Relaxed structures from a DFT study of an O vacancy in amorphous In-Zn oxide (In:Zn = 5:1)

They can include metastable forms and reference structures, such as a clean host or a free molecule. Learned potentials proposed many of the starting structures, and made any amorphous part.

A periodic cell (In60O101Zn12, charge +2), relaxed in r2SCAN:
173
Lattice="13.3101 0 0 0 13.3101 0 0 0 13.3101" pbc="T T T"
O 12.598 5.499 0.019
O 1.936 4.666 0.095
O 4.282 7.172 0.072
O 12.18 12.636 0.051
In 12.803 10.535 0.347
O 2.894 12.517 0.421
O 6.714 0.337 0.457
In 5.662 2.204 0.529
In 9.864 2.514 0.521
In 2.412 8.438 0.527
O 3.577 2.016 0.598
O 0.375 1.896 0.837
In 7.911 5.114 0.793
Zn 11.155 6.713 0.836
In 5.721 8.611 0.805
O 7.931 8.82 0.787
O 9.694 12.003 0.87
In 0.008 3.921 1.176
O 7.702 3.088 1.314
In 3.589 5.482 1.255
O 1.114 9.877 1.435
In 2.095 0.926 1.478
O 3.922 9.52 1.467
In 9.588 10.101 1.679
O 9.458 6.068 1.849
In 8.084 13.03 1.85
O 11.259 3.463 1.944
O 6.604 6.222 1.973
In 11.411 12.845 2.01
O 9.893 1.058 2.114
In 2.986 11.264 2.08
O 2.521 7.21 2.288
O 11.861 10.829 2.335
O 7.842 11.128 2.626
O 1.294 12.485 2.631
O 5.4 1.916 2.709
O 12.005 6.663 2.67
In 8.039 7.638 2.716
O 0.983 4.689 2.86
O 6 8.691 2.952
O 4.163 4.868 3.1
O 9.73 8.728 3.171
In 10.687 5.02 3.299
O 2.103 1.893 3.437
In 7.48 2.711 3.356
In 0.758 6.732 3.386
O 4.591 11.841 3.362
In 0.324 10.383 3.455
In 3.877 8.441 3.629
O 12.181 0.427 3.744
O 7.545 0.668 3.72
In 10.903 2.11 3.782
In 3.948 2.974 3.79
In 5.996 5.651 3.884
O 2.423 10.031 3.864
In 6.364 10.572 3.948
In 5.389 0.279 4.081
O 9.273 3.508 4.144
O 13.218 8.521 4.27
In 0.869 0.122 4.433
In 11.244 7.985 4.379
In 0.867 3.428 4.507
O 12.12 3.748 4.587
O 6.254 3.757 4.655
O 7.604 6.836 4.653
O 4.74 6.944 4.937
O 9.695 11.778 5.005
O 10.672 6.043 5.152
O 1.796 6.589 5.221
O 13.19 11.565 5.231
O 4.784 9.679 5.316
O 6.367 12.292 5.415
O 10.15 1.151 5.52
O 4.629 1.685 5.497
In 3.302 11.108 5.48
O 2.615 13.014 5.471
O 2.731 3.674 5.553
In 8.312 13.298 5.632
In 11.408 12.665 5.748
Zn 6.194 8.03 5.805
O 7.286 9.701 5.775
O 0.59 1.764 5.871
In 3.497 5.602 6.091
O 10.039 8.47 6.068
Zn 9.296 3.002 6.167
Zn 11.845 4.866 6.278
In 8.924 6.599 6.302
In 2.68 1.594 6.398
In 9.184 10.348 6.396
In 5.984 2.909 6.623
O 7.756 1.799 6.679
In 1.545 7.944 6.788
O 1.971 10.046 6.817
Zn 13.236 10.403 6.909
O 8.262 4.713 7.097
O 12.849 8.367 7.143
In 6.208 10.972 7.102
O 10.901 3.393 7.243
O 5.092 4.676 7.184
Zn 12.351 1.963 7.29
O 7.151 7.327 7.436
O 11.297 10.798 7.436
O 3.372 7.15 7.464
O 8.113 11.987 7.465
O 11.976 0.112 7.588
O 13.255 5.162 7.554
O 4.309 11.715 7.612
In 10.93 8.73 8.042
O 10.647 6.558 8.164
O 2.923 0.983 8.31
In 6.458 5.597 8.493
O 9.022 9.53 8.501
Zn 7.752 1.408 8.629
O 5.774 1.803 8.586
In 2.56 10.923 8.633
In 9.702 4.648 8.668
In 12.804 6.752 8.806
O 0.121 2.286 8.907
In 4.658 0.056 8.967
O 0.47 10.944 9.017
Zn 12.854 4.027 9.127
O 6.47 10.268 9.146
O 1.334 7.792 9.163
In 11.959 12.086 9.168
In 7.369 8.362 9.277
In 3.469 7.47 9.491
In 8.522 11.425 9.521
O 8.603 2.922 9.609
O 8.682 0.239 9.831
In 1.813 1.794 9.822
O 8.282 5.774 9.835
O 5.605 7.217 9.864
O 11.063 3.809 10.016
O 12.023 8.483 9.966
O 3.35 9.518 10.021
Zn 5.09 2.722 10.225
O 5.802 4.495 10.171
O 3.293 12.144 10.234
In 10.204 1.859 10.546
O 13.081 5.457 10.525
In 0.685 9.248 10.505
O 10.626 10.992 10.493
O 5.907 12.648 10.458
O 11.578 0.262 10.734
In 5.043 10.697 10.696
O 3.282 2.805 10.757
O 3.107 6.031 10.939
In 7.62 3.988 11.145
O 8.495 8.63 11.078
In 10.577 8.897 11.384
O 1.241 0.695 11.455
Zn 8.608 6.733 11.559
In 7.325 0.281 11.728
O 6.42 2.257 11.741
In 5.064 5.898 11.707
O 8.263 11.578 11.692
In 11.302 4.855 11.807
In 1.221 5.966 11.903
O 0.614 10.786 11.891
In 2.1 12.214 11.907
In 10.275 12.344 12.14
O 10.452 6.839 12.223
O 1.142 8.013 12.275
O 5.784 9.735 12.331
O 9.325 1.018 12.368
In 12.799 1.105 12.384
O 11.516 2.709 12.405
O 7.093 5.856 12.356
Zn 7.709 9.89 12.423
Zn 3.143 3.308 12.571
O 9.25 4.175 12.574
O 4.825 4.313 13.23
O 10.995 9.553 13.292

A periodic cell (In60O101Zn12, charge +2), relaxed in r2SCAN:
173
Lattice="13.3101 0 0 0 13.3101 0 0 0 13.3101" pbc="T T T"
O 12.591 5.499 0.022
O 1.915 4.648 0.076
O 4.265 7.145 0.082
O 12.15 12.624 0.051
In 12.816 10.548 0.336
O 2.909 12.511 0.41
O 6.69 0.34 0.457
In 5.643 2.217 0.519
In 9.829 2.521 0.529
In 2.426 8.438 0.532
O 3.541 2.079 0.712
In 7.913 5.132 0.786
Zn 11.159 6.703 0.848
O 7.966 8.803 0.828
In 5.741 8.523 0.853
O 9.677 11.991 0.873
O 0.276 1.869 0.961
In 13.295 3.922 1.185
In 3.558 5.451 1.239
O 7.709 3.109 1.317
O 1.128 9.89 1.427
In 2.051 0.913 1.472
O 3.948 9.506 1.476
In 9.61 10.101 1.707
In 8.074 13.027 1.837
O 11.23 3.477 1.944
O 9.459 6.072 1.861
O 6.606 6.264 1.959
In 11.405 12.848 2.013
O 9.889 1.054 2.111
In 2.993 11.249 2.067
O 2.52 7.207 2.289
O 11.864 10.832 2.328
O 7.827 11.13 2.63
O 5.435 1.931 2.694
O 12.011 6.656 2.684
In 8.069 7.638 2.744
O 1.313 12.475 2.652
O 1 4.692 2.848
O 6.005 8.682 2.992
O 4.189 4.863 3.067
O 9.751 8.739 3.208
In 10.684 5.021 3.314
In 7.485 2.72 3.361
In 0.768 6.732 3.394
In 0.326 10.382 3.45
O 4.545 11.854 3.414
O 2.101 1.859 3.469
O 7.56 0.669 3.712
In 3.942 2.968 3.742
In 3.868 8.426 3.652
O 12.178 0.42 3.752
In 10.904 2.111 3.777
In 6 5.647 3.873
O 2.426 10.022 3.864
In 6.362 10.567 3.963
In 5.423 0.287 4.054
O 9.276 3.51 4.153
O 13.23 8.522 4.272
In 11.264 7.971 4.401
In 0.862 0.113 4.456
In 0.86 3.421 4.484
O 12.12 3.752 4.576
O 6.263 3.762 4.668
O 7.619 6.815 4.656
O 4.755 6.935 4.948
O 9.696 11.766 4.991
O 10.695 6.029 5.175
O 1.842 6.637 5.216
O 13.166 11.548 5.224
O 4.783 9.689 5.338
O 4.617 1.675 5.444
O 6.372 12.294 5.413
O 10.143 1.146 5.508
O 2.734 3.711 5.497
In 3.313 11.133 5.451
O 2.512 12.986 5.636
In 8.319 13.288 5.625
In 11.4 12.671 5.736
Zn 6.206 8.024 5.806
O 7.289 9.696 5.79
O 0.564 1.786 5.872
In 3.506 5.608 6.117
O 10.045 8.447 6.08
Zn 9.3 2.995 6.172
Zn 11.869 4.835 6.301
In 8.936 6.576 6.305
In 2.66 1.655 6.354
In 9.203 10.333 6.39
In 5.952 2.868 6.628
O 7.755 1.792 6.666
In 1.587 7.988 6.783
O 1.978 10.081 6.813
Zn 13.219 10.398 6.903
O 8.289 4.704 7.115
O 12.872 8.341 7.143
In 6.219 10.986 7.107
O 10.911 3.368 7.248
O 5.097 4.659 7.186
Zn 12.38 1.955 7.347
O 7.16 7.314 7.435
O 11.275 10.776 7.432
O 3.395 7.175 7.486
O 8.14 11.972 7.46
O 11.956 0.102 7.587
O 13.288 5.11 7.582
O 4.336 11.736 7.659
In 10.95 8.699 8.045
O 10.694 6.536 8.179
O 3.166 1.421 8.259
In 6.47 5.584 8.48
O 9.044 9.495 8.502
Zn 7.796 1.407 8.616
O 5.853 1.791 8.625
In 2.502 11.024 8.606
In 9.742 4.636 8.678
In 12.858 6.734 8.797
In 4.623 0.104 8.948
O 0.166 2.198 8.974
O 0.404 10.91 8.989
Zn 12.97 3.968 9.181
O 1.372 7.864 9.175
O 6.539 10.285 9.161
In 11.933 12.08 9.164
In 7.405 8.338 9.275
In 3.488 7.572 9.508
In 8.566 11.385 9.516
O 8.643 2.909 9.622
In 1.866 1.556 9.848
O 8.287 5.766 9.826
O 8.581 0.193 9.867
O 5.604 7.265 9.865
O 2.791 12.63 9.947
O 11.117 3.801 10.016
O 12.03 8.462 9.975
O 3.364 9.714 10.061
Zn 5.033 2.745 10.189
O 5.797 4.504 10.161
O 13.118 5.459 10.521
In 0.652 9.281 10.515
O 10.604 10.989 10.503
In 10.22 1.876 10.589
O 5.593 12.642 10.637
O 11.562 0.256 10.745
In 5.166 10.602 10.736
O 3.252 2.752 10.776
O 3.117 6.104 10.926
In 7.603 3.965 11.138
O 8.511 8.615 11.088
In 10.588 8.872 11.397
Zn 8.611 6.709 11.553
In 7.258 0.254 11.714
O 1.295 0.832 11.71
O 6.396 2.247 11.73
In 5.053 5.893 11.703
O 8.205 11.553 11.693
In 11.312 4.859 11.8
In 1.242 5.982 11.901
O 0.633 10.834 11.882
In 2.126 12.268 11.878
In 10.233 12.345 12.146
O 10.451 6.826 12.23
O 7.081 5.855 12.348
O 1.144 8.034 12.278
O 9.293 1.01 12.374
In 12.763 1.112 12.438
O 11.484 2.71 12.418
O 5.831 9.61 12.362
Zn 7.747 9.853 12.473
Zn 3.109 3.252 12.568
O 9.237 4.18 12.556
O 4.809 4.296 13.207
O 11.014 9.548 13.295

A periodic cell (In60O101Zn12, charge +2), relaxed in HSE06:
173
Lattice="13.3101 0 0 0 13.3101 0 0 0 13.3101" pbc="T T T"
O 12.578 5.462 0.034
O 1.954 4.712 0.11
O 4.305 7.19 0.099
O 12.156 12.654 0.065
In 12.784 10.56 0.359
O 2.851 12.523 0.417
O 6.724 0.34 0.46
In 5.673 2.195 0.539
In 9.87 2.501 0.53
O 3.6 2.006 0.604
In 2.38 8.448 0.564
O 0.429 1.937 0.777
In 7.92 5.093 0.804
In 5.687 8.68 0.803
O 7.897 8.841 0.794
Zn 11.144 6.653 0.854
O 9.673 12.004 0.887
In 0.021 3.928 1.194
O 7.704 3.082 1.332
In 3.621 5.508 1.258
O 3.883 9.554 1.45
O 1.073 9.877 1.449
In 2.103 0.943 1.477
In 9.54 10.105 1.669
O 9.46 6.035 1.866
In 8.072 13.031 1.86
O 11.273 3.439 1.96
O 6.633 6.175 2.015
In 11.383 12.837 2.022
O 9.89 1.054 2.121
In 2.983 11.292 2.089
O 2.519 7.227 2.315
O 11.861 10.843 2.341
O 7.825 11.14 2.648
O 1.319 12.52 2.633
O 5.404 1.923 2.723
O 12.006 6.63 2.692
In 8.017 7.625 2.703
O 0.963 4.693 2.884
O 5.97 8.699 2.937
O 4.173 4.864 3.093
O 9.716 8.706 3.124
In 10.698 4.992 3.313
O 4.606 11.867 3.339
O 2.112 1.911 3.428
In 7.487 2.712 3.365
In 0.758 6.73 3.413
In 0.308 10.365 3.458
In 3.866 8.447 3.642
O 12.179 0.42 3.738
O 7.548 0.675 3.725
In 10.908 2.095 3.794
In 3.944 2.979 3.781
In 5.99 5.646 3.91
O 2.409 10.046 3.859
In 6.337 10.581 3.952
In 5.397 0.288 4.082
O 9.287 3.487 4.147
In 11.211 7.967 4.346
O 13.175 8.512 4.255
In 0.863 0.107 4.435
In 0.873 3.413 4.506
O 12.131 3.731 4.605
O 6.277 3.76 4.663
O 7.592 6.86 4.657
O 4.734 6.941 4.949
O 9.693 11.772 5.044
O 10.66 6.04 5.15
O 1.808 6.618 5.234
O 13.184 11.561 5.224
O 4.757 9.689 5.278
O 6.368 12.307 5.415
O 10.155 1.133 5.524
O 4.619 1.692 5.486
In 3.275 11.095 5.489
O 2.604 12.997 5.479
O 2.732 3.682 5.552
In 8.316 13.303 5.634
Zn 6.203 8.033 5.805
O 7.25 9.728 5.8
In 11.406 12.65 5.763
O 0.612 1.748 5.851
In 3.498 5.6 6.106
O 10.033 8.469 6.056
Zn 9.306 3 6.18
Zn 11.845 4.87 6.292
In 8.918 6.599 6.292
In 2.68 1.582 6.389
In 9.165 10.336 6.404
In 5.972 2.899 6.621
O 7.749 1.806 6.681
In 1.542 7.925 6.825
O 1.977 10.03 6.838
Zn 13.239 10.4 6.922
O 8.301 4.734 7.109
In 6.22 11.025 7.119
O 5.126 4.684 7.179
O 12.869 8.374 7.186
Zn 12.368 1.947 7.306
O 10.913 3.393 7.258
O 7.163 7.326 7.448
O 3.332 7.103 7.506
O 11.308 10.788 7.451
O 8.122 11.996 7.468
O 11.995 0.091 7.589
O 13.245 5.211 7.572
O 4.315 11.717 7.633
In 10.931 8.726 8.03
O 10.665 6.575 8.201
O 2.94 1.02 8.306
In 6.476 5.599 8.509
O 9.029 9.537 8.493
Zn 7.742 1.425 8.642
O 5.761 1.802 8.593
In 2.565 10.901 8.649
In 9.722 4.654 8.678
In 12.806 6.771 8.849
O 0.181 2.336 8.867
In 4.639 0.063 8.977
O 0.481 10.948 9.048
Zn 12.86 4.05 9.126
O 1.339 7.809 9.222
O 6.496 10.302 9.155
In 11.964 12.082 9.176
In 7.362 8.391 9.261
In 3.489 7.479 9.51
In 8.548 11.436 9.52
O 8.629 2.916 9.627
O 8.651 0.236 9.846
In 1.821 1.795 9.823
O 8.293 5.735 9.845
O 5.631 7.221 9.86
O 11.073 3.819 10.03
O 12.011 8.5 9.984
O 3.422 9.522 9.986
Zn 5.087 2.739 10.241
O 5.819 4.503 10.185
O 3.27 12.137 10.233
In 0.654 9.255 10.533
O 10.615 11.011 10.487
O 5.857 12.68 10.492
In 10.2 1.86 10.577
O 13.105 5.464 10.55
O 11.56 0.263 10.732
In 5.054 10.722 10.689
O 3.275 2.784 10.786
O 3.149 6.05 10.953
O 8.497 8.615 11.06
In 7.631 3.977 11.152
O 1.189 0.664 11.402
In 10.566 8.895 11.39
Zn 8.616 6.717 11.546
In 7.32 0.278 11.73
In 5.091 5.9 11.728
O 8.261 11.577 11.685
O 6.431 2.261 11.756
In 11.309 4.845 11.816
In 1.263 5.974 11.892
O 0.626 10.774 11.924
In 2.086 12.224 11.9
In 10.26 12.337 12.15
O 10.458 6.836 12.228
O 1.168 8.003 12.29
O 5.771 9.771 12.33
O 9.32 1.004 12.38
In 12.79 1.1 12.385
O 11.496 2.682 12.4
O 7.113 5.836 12.37
Zn 7.695 9.877 12.394
Zn 3.151 3.319 12.6
O 9.255 4.156 12.588
O 4.829 4.326 13.238
O 10.965 9.632 13.258
